Formula & System & Method & Remark & Stable charge state at the VBM of 4H-SiC [e] & Defect charge state with the Fermi level at the conduction band edge of 4H-SiC [e] \\
\hline
C vacancy near the interface of SiO2 on 4H-SiC(1-100) & at a depth of 5.6 Å in the 4H-SiC from interface 1, site bound to 4 Si & r²SCAN & one site in one model; shallow levels aren't counted & 2 & -4 \\